Calculations on cleavage along a (0001) plane doped with Mo at Co sites in Co (cobalt) (P6<sub>3</sub>/mmc) (1 Mo per 4 primitive in-plane unit cells (planar density 4.78 × 10¹⁴ cm⁻²), electrically neutral cell, fracture plane between layers initially 1.98 Å apart) with PBEsol (remark: this method missed its lab check) yield a change in the relaxed work of separation per Mo atom (its segregation energy from the crystal to the new surface, negative if it embrittles) of 0.15 eV and a relative change in the relaxed work of separation (from the pure crystal's) of 2.2 %.